Computed values

r2SCAN+rVV10 predicts that PbSn2Te4 (R-3m, No. 166) has a rigidity modulus of 12 GPa and an E-modulus of 32 GPa.
r2SCAN+rVV10 predicts that Cd4In4IrLi3Pd4 (P4/mmm, No. 123) has a bulk modulus K of 106 GPa.
DFT-r2SCAN predicts that a B2CoNiTaW(112) slab (Pmn21, No. 31) (spin-unpolarized) has a surface energy of 3.36 J/m².
DFT-r2SCAN gives Ge2Sc (Fddd, No. 70) a bulk modulus K of 89 GPa.
DFT-r2SCAN gives Co2CuNi2 (R3m, No. 160) a D_calc of 9.19 g cm⁻³, a cohesive energy of the solid of 4.48 eV atom⁻¹ and a N(EF) of 0.917 per eV per atom.
DFT-r2SCAN predicts that B4BiLuO12Sc2 (P1, No. 1) has a D_calc of 5.20 g cm⁻³, an energy above the convex hull of competing phases of 14 meV per atom and a cohesive energy of the solid of 6.63 eV atom⁻¹.
DFT-HSE06 gives CaO2Zn (R-3m, No. 166) an E_f of -2.15 eV atom⁻¹.
r2SCAN+rVV10 gives AgCuTe4W (I222, No. 23) an E_f of -0.01 eV atom⁻¹.
r2SCAN+rVV10 predicts that Ba2LiTe3Tl (Cmce, No. 64) has an average volume per atom of 36.9 Å^3/atom.
DFT-r2SCAN gives C12Sb2Ta13 (P-3m1, No. 164) a D_calc of 13.24 g cm⁻³, an energy above the convex hull of competing phases of 31 meV per atom, a cohesive energy of the solid of 8.02 eV atom⁻¹ and a N(EF) of 0.32 per eV per atom.
DFT-r2SCAN predicts that a Hf3La7Mg5O24Ta(110) slab (P1, No. 1) has a surface energy of 1.40 J/m².
DFT-PBEsol gives NbO8Sb3 (P-1, No. 2) an average volume per atom of 13.4 Å^3/atom.
DFT-r2SCAN predicts that an ordered Cs2Li2CuGaSe2.5S1.5(001) slab (P1, No. 1) has a surface energy of 0.28 J/m².
DFT-r2SCAN gives W3IrC2 (P-6m2) a bulk modulus K of 374 GPa.
DFT-r2SCAN predicts that PS2Ti2 (R-3m, No. 166) has an E_f of -1.38 eV atom⁻¹.
DFT-r2SCAN gives PdZr4Te8 (P-3m1) an average volume per atom of 29.0 Å^3/atom.
r2SCAN+U+rVV10 predicts that Al2As2Cs2Ni5O14 (P-1, No. 2) has an average volume per atom of 13.0 Å^3/atom.
a calculation of effective masses (r2SCAN on HSE06's structure, without spin-orbit coupling) predicts that Ga4O7Sr (C2/c, No. 15) has a conduction-band density of states effective mass of 0.37 m_0, a DOS effective mass md* for holes of 6.82 m_0, an average hole effective mass of 2.80 m_0, a minimum CB to CB+1 separation ΔE_min around the CBM of 2.65 eV, an electron effective mass in the lightest direction of 0.36 m_0 and a heaviest principal electron mass of 0.39 m_0.
r2SCAN+rVV10 gives BiO8SbSc2 (Imm2, No. 44) a bulk modulus K of 180 GPa.
r2SCAN+rVV10 predicts that Sb2Sn (P-3m1, No. 164) has a magnetic moment of 0.00 μ_B/atom.
DFT-r2SCAN predicts that AlB6Ga5O18 (P-3, No. 147) has an average volume per atom of 8.5 Å^3/atom.
r2SCAN+rVV10, for its lowest face predicts that BrC9ClMg10N18 (P3m1, No. 156) has a surface energy γ of 0.13 J/m².
DFT-r2SCAN predicts that WB3 (P-3m1) has a bulk modulus K of 312 GPa.
RPBE predicts that the (201) surface of Mg3Ni2 (P4/mbm) has a RPBE adsorption energy of H of -0.60 eV.
DFT-r2SCAN predicts that B2NiSc (Cmcm, No. 63) has a rigidity modulus of 158 GPa and an E-modulus of 377 GPa.
DFT-r2SCAN gives CuGa3Ni4 (Im-3m, No. 229) a D_calc of 9.07 g cm⁻³, an energy above the convex hull of competing phases of 36 meV per atom, a cohesive energy of the solid of 4.16 eV atom⁻¹ and a N(EF) of 0.53 per eV per atom.
DFT-r2SCAN predicts that Li4O4Zr (Cmcm, No. 63) has a bulk modulus K of 77 GPa.
RPBE predicts that a RuScSi(11-21) slab (P-62m, No. 189) has a RPBE adsorption energy of N of -1.10 eV.
DFT-r2SCAN gives Ag2BaSe4Si (I222, No. 23) an electronic contribution to the dielectric constant from r2SCAN of 6.61.
DFT-r2SCAN gives AlSc5 (P-6m2, No. 187) an E_f of -0.05 eV atom⁻¹.
HISS gives Be4S5Zn (P21, No. 4) a calculated HISS band gap of 5.27 eV and a calculated HISS minimum direct gap minus fundamental gap of 0.12 eV.
r2SCAN+rVV10 predicts that AlPSeZn (R3m, No. 160) has an average volume per atom of 21.3 Å^3/atom.